First-principles data

Fe2Pd5Ni2Si [P4/mmm] / PET-OMat-S (machine-learned potential) / compression modulus 155 GPa
RbNaRhF6 [P312] / DFT-HSE06 (remark: without LO-TO splitting) / maximum zone-center phonon frequency (no LO-TO splitting) 596 cm^-1
cubic perovskite YbKF₃ [Pm3̄m] / DFT-PBEsol (remark: doubtful: two programs disagree under PBEsol) / ΔEf -3.68 eV atom⁻¹
Sn₂Cd₂Se₃Te [P4mm] / DFT-r2SCAN / mean atomic volume 26.5 Å³/atom
Sc₂BC₂ [I4/mmm] / DFT-PBEsol (remark: without LO-TO splitting) / maximum zone-center phonon frequency (no LO-TO splitting) 1322 cm^-1
ordered HfS₀.₅Se₁.₅ [Pm] / DFT (LDA) / mh* (harmonic average over directions) 0.255 m0
Th₂NAsO [P1] / r2SCAN+rVV10 / mh* (harmonic average over directions) 0.828 m0 / energy relative to the P3m1 ordering 0.623 meV per atom
Pb₃SSeTe [P3m1] / DFT-PBEsol / ΔEf -0.47 eV atom⁻¹
ZrSn3S8 [Cm] / rev-vdW-DF2 / mean atomic volume 23.1 Å³/atom
Ti2GaAl3 [R-3m] / DFT-PBEsol / mean atomic volume 15.5 Å³/atom
Ge₅MoRh₄ [P4/mmm] / SCAN / theoretical Eg 0.00 eV
ZnMnIn₂F₆ [Fm3̄m], uniaxial strain ∥ [110]: -3%, transverse dimensions constant / DFT-PBEsol / total magnetic moment per atom 0.50 μ_B/atom